Crystal  Space group  Functional  Remark  Energy per atom referenced to the Pm-3 atomic arrangement [meV per atom]
V6NiP  P-3  r2SCAN+rVV10  doubtful: it includes the strain energy of another functional's geometry  -20.87
V6AlSn  P3  HSE06 hybrid DFT  doubtful: it includes the strain energy of another functional's geometry  -42.03
Hf6PtSn  P-3  r2SCAN-L  doubtful: it includes the strain energy of another functional's geometry  -29.39
V6TeSe  P-3  MS0  doubtful: it includes the strain energy of another functional's geometry  -13.66